DFT results

4H-SiC (P63mc), Se on C's site, 4H polytype, charge +1, spin 1/2, on the hexagonal site of C, about Cs symmetry, nucleus: Si with 4 C at 1.87 to 1.90 Å, 3.14 Å from the atom with the most spin, mean of 2 alike / hybrid DFT (HSE06) / atomic spin population (Voronoi partitioning): 0.014 electrons / site-projected net spin of s character (PAW sphere): 0.002 electrons / spin-up minus spin-down p occupation in the atom's PAW sphere: 0.003 electrons / Nd↑ − Nd↓ in the atom's PAW sphere: 0.002 electrons
polar orthorhombic HfO2 (Pca21, orthorhombic), Ti incorporated on the Hf sublattice adjacent to H in an interstitial position (Ti_Hf–H_i), charge -2, spin 1/2, about C1 symmetry, nucleus: Hf with 7 O at 2.02 to 2.30 Å, 3.72 Å from the atom with the most spin / DD-PBE0 on HSE06 geometries (remark: the electron may be partly the host's own) / atomic spin population (Voronoi partitioning): 0.002 electrons